Calculated properties

| compound | symmetry | case | method | average nearest-neighbor outward relaxation at the defect site [Å] | maximum host-atom displacement Δr$_{max}$ [Å] |
|---|---|---|---|---|---|
| HfWTi$_{2}$O$_{8}$ | Cmmm | neutral titanium vacancy defect, 24-atom cell | r2SCAN | 0.178 | 0.260 |
| V$_{2}$Mo$_{3}$ | R-3m | neutral molybdenum vacancy defect (next to 4 Mo and 4 V), 35-atom cell | r2SCAN | -0.055 | 0.075 |
| TiRh$_{4}$Al$_{3}$ | P4/mmm | neutral aluminum vacancy defect (site 3 of 3), 32-atom cell | r2SCAN | 0.028 | 0.065 |
| Au5Ag6Ga | C2/m | neutral Ag-on-Au antisite (next to 6 Ag, 4 Au and 2 Ga), 36-atom cell | r2SCAN | -0.003 | 0.058 |
| CaAg$_{3}$Ga$_{2}$ | P6/mmm | neutral gallium vacancy defect, 36-atom cell | r2SCAN | -0.071 | 0.155 |
| In$_{4}$P$_{3}$As | Pm | neutral phosphorus vacancy defect (site 1 of 6), 32-atom cell | r2SCAN | -0.141 | 0.580 |
| Zn2In3 | P63/mmc | neutral Zn vacancy, 30-atom cell | r2SCAN | -0.135 | 0.221 |
| Ti$_{3}$Ir$_{2}$NiAl$_{3}$ | P-62m | neutral titanium vacancy defect, 27-atom cell | r2SCAN | -0.046 | 0.245 |
| Li2SnF6 | P42/mnm | neutral F vacancy (site 1 of 2), 36-atom cell | r2SCAN | 0.137 | 0.331 |
| PdNi$_{2}$Se$_{2}$ | C2/m | neutral nickel vacancy defect, 40-atom cell | r2SCAN | -0.016 | 0.076 |
| MgBeZn$_{2}$Te$_{4}$ | P3m1 | neutral beryllium-on-zinc antisite defect (site 1 of 2), 32-atom cell | r2SCAN | -0.128 | 0.156 |
| InGa2Al5N8 | P-4m2 | neutral N vacancy (next to 2 Al, 1 Ga and 1 In), 32-atom cell | HSE06 | -0.039 | 0.321 |
| Ag5CuAl4 | Pm | neutral Ag vacancy (site 5 of 5), 40-atom cell | r2SCAN | -0.059 | 0.119 |
| Ag$_{5}$Cu$_{4}$ | P-3m1 | neutral silver vacancy defect (site 3 of 3), 36-atom cell | r2SCAN | -0.031 | 0.068 |
| BaCu3S3 | R-3 | neutral S vacancy, 28-atom cell | r2SCAN | 0.625 | 0.779 |
| Hf$_{2}$Zr$_{2}$NbS$_{10}$ | P-3m1 | neutral zirconium vacancy defect, 45-atom cell | r²SCAN+D3(BJ) | -0.268 | 1.033 |
| GaGe$_{2}$Sb | I-42d | neutral antimony vacancy defect, 32-atom cell | r2SCAN | -0.064 | 0.094 |
| Mg$_{4}$Au$_{5}$Al | P4/mmm | neutral gold vacancy defect (site 1 of 3), 40-atom cell | r2SCAN | -0.056 | 0.079 |
| LaYTl$_{2}$S$_{4}$ | P2/m | neutral lanthanum-on-thallium antisite defect (site 1 of 2), 32-atom cell | r2SCAN | -0.141 | 0.172 |
| Ba$_{3}$NbTi$_{2}$O$_{9}$ | P-3m1 | neutral niobium-on-barium antisite defect (site 1 of 2), 30-atom cell | r2SCAN | -0.018 | 0.620 |
| W$_{2}$Mo$_{2}$GeSi$_{7}$ | Cm | neutral silicon vacancy defect (next to 2 Mo, 5 Si and 3 W), 36-atom cell | r2SCAN | -0.035 | 0.157 |
| Na$_{8}$Cu$_{5}$O$_{10}$ | Cm | neutral sodium vacancy defect (site 4 of 5), 46-atom cell | r2SCAN | 0.018 | 2.754 |
| Mg$_{4}$Ga$_{2}$N | I4$_{1}$/amd | neutral magnesium vacancy defect (9-fold site), 28-atom cell | r2SCAN | 0.104 | 0.220 |
| SnSi$_{7}$C$_{8}$ | C2 | neutral carbon vacancy defect (site 4 of 4), 48-atom cell | HSE06 | -0.068 | 0.331 |
| InGa$_{2}$AlSb$_{4}$ | Amm2 | neutral antimony-on-indium antisite defect, 32-atom cell | r2SCAN | 0.137 | 0.183 |
| Ti$_{6}$Ta$_{2}$Mo | P-3 | neutral titanium-on-tantalum antisite defect, 27-atom cell | r2SCAN | -0.013 | 0.026 |
| ThPtAl | P31m | neutral thorium vacancy defect, 54-atom cell | r2SCAN | -0.016 | 0.119 |
| indium tantalate (InTaO$_{4}$) | I4$_{1}$md | neutral oxygen vacancy defect (next to 2 In and 1 Ta), 24-atom cell | r2SCAN | -0.198 | 0.612 |
| CaYPd$_{6}$ | P4/mmm | neutral yttrium-on-palladium antisite defect (next to 4 Ca and 8 Pd), 32-atom cell | r2SCAN | 0.063 | 0.223 |
| Y$_{5}$Sc$_{3}$As$_{8}$ | R-3m | neutral yttrium-on-scandium antisite defect, 32-atom cell | r2SCAN | 0.069 | 0.070 |
| TaPt$_{4}$ | C2/m | neutral tantalum vacancy defect, 30-atom cell | r2SCAN | 0.003 | 0.078 |
| Cr$_{4}$SnSe$_{8}$ | F-43m | neutral tin-on-selenium antisite defect (3-fold site), 26-atom cell | PBEsol | -0.072 | 0.127 |